{"compound": "trigonal Cd2PbSTe2", "space_group": "P3m1", "system": "same cell size and shape as Cd2HgSTe2", "method": "HISS", "computed band gap E_g [eV]": 1.5}
{"compound": "tetragonal TaCuGe", "space_group": "P4/nmm", "method": "BLYP", "computed band gap E_g [eV]": 0.0}
{"compound": "NbSi", "space_group": "Fm-3m", "method": "WC", "computed band gap E_g [eV]": 0.0}
{"compound": "rhombohedral ordered Cd0.75Mg0.25Se", "space_group": "R3m", "method": "HSE12s", "computed band gap E_g [eV]": 1.9}